Simulation summary

Within DFT-HSE06, ordered Ba0.8Sr0.2Te (space group R-3m, no. 166) (uniaxially strained by +2.4% along [0001]) (remark: without LO-TO splitting) is found to have a highest Γ-point phonon frequency of 145 cm^-1.